DFT results

formula	symmetry	case	theory	remark	result
tetragonal Hf3Si2	P4/mbm, #127	(100) facet, 17.4 Å thick layer	r2SCAN+SOC	doubtful: it includes the strain energy of another functional's geometry	surface energy γ 2.5 J/m^2
triclinic K2WO3S	P-1, #2	Sb_S center, substitution level 1/4	rev-vdW-DF2	-	total magnetic moment per cell 1.001 μ_B; maximum local spin moment 0.283 μ_B
monoclinic Rb2CaSn2Se4	C2/m, #12	-	DFT-HSE06	-	lattice parameter a 17.84 Å; cell length b 4.210 Å; c 8.816 Å; mass density 4.328 g/cm^3; mean nearest-neighbour (NN) spacing 2.857 Å; β (conventional cell) 117.7 deg
tetragonal Nb3Au	P4/mmm, #123	(110) facet, 11.9 Å thick layer	optB88-vdW	-	DOS within ~0.2 eV of EF 0.944 states/eV per atom
cubic Y2ZnAl	Fm-3m, #225	V_Y (q = 0) center, vs. pure elements, 32 atoms/cell	DFT-PBEsol	-	formation enthalpy 2.5 eV
hexagonal Ru5Ir	P-62m, #189	V_Ru (q = 0) center (next to 2 Ir and 10 Ru), 36-atom supercell, Ir-rich conditions	DFT-HSE06	doubtful: it includes the strain energy of another functional's geometry	formation enthalpy 2.9 eV
tetragonal LaY2Pd9	P4/mmm, #123	Ni_Pd center (site 2 of 4), substitution level 1/18	DFT-r2SCAN	doubtful	total magnetic moment per cell 0.820 μ_B; maximum local spin moment 0.722 μ_B
monoclinic Hf2Sn2S5Te3	Cm, #8	Sn_i (q = 0) center, vs. pure elements, 36 atoms/cell	DFT-PBEsol	-	formation enthalpy -0.3 eV
BiInO3	Pnma	-	r2SCAN0	-	calculated bandgap energy 4.7 eV
tetragonal MgLa2N2	I4/mmm, #139	Fe_Mg center, substitution level 1/5	DFT-HSE06	-	DOS within ~0.4 eV of EF 0.244 states/eV per atom; spin polarisation in the vicinity of the Fermi level -2.70 %; total magnetic moment per cell 2.907 μ_B; maximum local spin moment 2.894 μ_B
cubic Ti6Al2C	Fm-3m, #225	-	DFT-PBEsol	-	calculated bandgap energy 0.0 eV
monoclinic In8Te4Se3S	Pm, #6	V_In (q = 0) center (site 6 of 8), simulation box of 32 atoms	mTASK	-	calculated largest Eg near the Fermi energy 0.957 eV; calculated energy gap between occupied and unoccupied states 0.000 eV
Zr6CoSn2	P-62m	neutral Co-on-Zr antisite (14-fold site), 27-atom cell	HISS	-	spin polarisation in the vicinity of the Fermi level 7.96 %; total magnetic moment per cell 4.396 μ_B; maximum local spin moment 2.039 μ_B
orthorhombic Tl4InI5	Immm, #71	(010) facet, 6.9 Å thick layer	DFT-HSE06	-	surface energy γ 0.0 J/m^2
Nb3Mo9S6As2Se16	P321	middle pair	MACE-MPA-0 (machine-learned potential)	doubtful: it includes the strain energy of another functional's geometry	pair binding energy (negative = bound) -0.267 eV
Ti2Sn intermetallic	P63/mmc	Er dopant on a Sn site, with 25% erbium	r2SCAN+SOC	-	total magnetic moment per cell 2.907 μ_B; maximum local spin moment 2.816 μ_B; maximum magnitude of the site-projected orbital moment 0.782 μ_B